Simulation summary

Compound	Symmetry	Theory	Calculated VBM–CBM gap [eV]
ZnHfS₃	Cmc2₁	HSE06	2.10